DFT results

* clean (110) surface of molybdenum in comparison with amorphous SiO2 bearing 4.1 OH per square nanometer, initial uptake of MoCl5 after the inhibitor pentanenitrile (100 Pa; a layer with a one-molecule gap in each cell wherever it stays), precursor supplied at 10 Pa: transition-state theory on optB88-vdW//r2SCAN+rVV10 (no better than guessing on published processes) (remark: r2SCAN+rVV10 missed its lab check on sticking probabilities; first steps on ideal surfaces, not a film's selectivity; one patch of a glass that a learned potential made; the slab has a lower form; this approach missed its lab check on selectivity; uptake on Mo(110) may be too high; uptake on SiO2 may be too low) log10 of the uptake rate on Mo(110) over that on SiO2 (250 °C) 0.0, log10 of the uptake rate on Mo(110) over that on SiO2 (400 °C) 0.4, log10 of the uptake rate on Mo(110) over that on SiO2 (550 °C) 1.0